DFT results

Mg2MoN2F (P-6m2) was studied in r2SCAN meta-GGA, where its density of states within about 0.2 eV of the Fermi level equals 0.321 states/eV per atom.
Within DFT (PBEsol), ordered V3Sn0.5Ge0.5 (P-6m2) is found to have a density of states within about 0.2 eV of the Fermi level of 1.241 states/eV per atom.
Within RPBE, MoRh (Cmmm) (in the MoAg lattice) is found to have a density of states within about 0.2 eV of the Fermi level of 1.716 states/eV per atom and a mean Fermi velocity of 3.322 10⁵ m/s.
PtAuNiAl (Pmmm) (under 9 GPa) was studied in DFT (PBEsol) (remark: doubtful), where its density of states within about 0.2 eV of the Fermi level equals 0.228 states/eV per atom.
Ir2Co3 (Immm) (under biaxial strain of -1.5% in the (001) plane) was studied in r2SCAN meta-GGA, where its density of states within about 0.2 eV of the Fermi level equals 1.023 states/eV per atom, its spin polarisation near the Fermi level equals -35.86 % and its largest spin moment on one atom equals 1.969 μB.
TaWMo2 (P2/m) (under biaxial strain of +2% in the (001) plane) was studied in r2SCAN meta-GGA, where its density of states within about 0.2 eV of the Fermi level equals 0.400 states/eV per atom, its mean Fermi velocity equals 7.315 10⁵ m/s and its mean in-plane stress, positive in tension equals 7.911 GPa.
Within PBEsol+U, LaGdV2O6 (P4/mmm) (remark: not the ground state; doubtful) is found to have a density of states within about 0.2 eV of the Fermi level of 0.627 states/eV per atom, a spin polarisation near the Fermi level of 49.34 % and a largest spin moment on one atom of 6.919 μB.
Within DFT (PBEsol), Mo3Ni3Ge2Si (P-6) is found to have a density of states within about 0.2 eV of the Fermi level of 0.848 states/eV per atom.
Within DFT (PBE), Li4Au2SnPb (R3m) (in the Li4Au2GaPb lattice) is found to have a density of states within about 0.2 eV of the Fermi level of 0.241 states/eV per atom.
Au2NiSn (Fm-3m) was studied in TPSS, where its density of states within about 0.2 eV of the Fermi level equals 0.592 states/eV per atom and its mean Fermi velocity equals 5.937 10⁵ m/s.
Within DFT (PBE), rock-salt ZnS (Fm-3m) (remark: doubtful) is found to have a density of states within about 0.2 eV of the Fermi level of 0.119 states/eV per atom.
Within r2SCAN meta-GGA, AuAg2Sb (P3m1) is found to have a density of states within about 0.2 eV of the Fermi level of 0.341 states/eV per atom.
NbSnS2Se2 (Cm) (sheared by +3.6% between the [010] and [100] axes) was studied in r²SCAN+D3(BJ), where its density of states within about 0.2 eV of the Fermi level equals 0.378 states/eV per atom, its energy relative to the unstrained cell equals 2.094 meV/atom and its shear stress equals 0.684 GPa.
delta-zirconium(II) hydride was studied in WC (remark: doubtful: the average over energy may be far from the value at the Fermi level itself, and can even change the other way), where its density of states within about 0.2 eV of the Fermi level equals 0.459 states/eV per atom.
Within DFT (PBE), Hf3ZrN4 (Cmmm) (at 1.5 GPa) is found to have a density of states within about 0.2 eV of the Fermi level of 0.324 states/eV per atom.
AlCoPtNi (Pmmm) (under uniaxial strain of -2% in the [001] direction) was studied in DFT-LDA, where its density of states within about 0.2 eV of the Fermi level equals 1.089 states/eV per atom, its mean Fermi velocity equals 2.427 10⁵ m/s, its spin polarisation near the Fermi level equals -39.75 % and its largest spin moment on one atom equals 1.046 μB.
niobium(IV) selenide (NbSe2) (P6_3/mmc) was studied in GFN1-xTB (tight binding), where its density of states within about 0.2 eV of the Fermi level equals 1.456 states/eV per atom.
Within DFT (PBEsol), TiTaSeTe3 (P3m1) (on the lattice of WTaSeTe3) is found to have a density of states within about 0.2 eV of the Fermi level of 0.938 states/eV per atom.
Within DFT (PBE), MoFeB2 (Pmc2_1) is found to have a density of states within about 0.2 eV of the Fermi level of 0.574 states/eV per atom, a spin polarisation near the Fermi level of -38.42 % and a largest spin moment on one atom of 1.594 μB.
CuInClBr (Amm2) was studied in rev-vdW-DF2 (remark: doubtful), where its density of states within about 0.2 eV of the Fermi level equals 0.229 states/eV per atom.
Within MS2, ordered Zr0.5Ti0.5NbSi2 (Pmm2) (under 10 GPa) is found to have a density of states within about 0.2 eV of the Fermi level of 0.487 states/eV per atom.
NiCuAl (I4mm) (under biaxial strain of -1% in the (100) plane) was studied in DFT (PBEsol), where its density of states within about 0.2 eV of the Fermi level equals 0.450 states/eV per atom, its mean Fermi velocity equals 6.551 10⁵ m/s and its energy relative to the unstrained cell equals -0.398 meV/atom.
HfZrCN (P4/mmm) (under 4.5 GPa) was studied in DFT (PBE), where its density of states within about 0.2 eV of the Fermi level equals 0.230 states/eV per atom and its mean Fermi velocity equals 8.667 10⁵ m/s.
ordered Zr0.5Ti0.5N (P4/mmm) was studied in r2SCAN meta-GGA, where its density of states within about 0.2 eV of the Fermi level equals 0.413 states/eV per atom and its mean Fermi velocity equals 7.404 10⁵ m/s.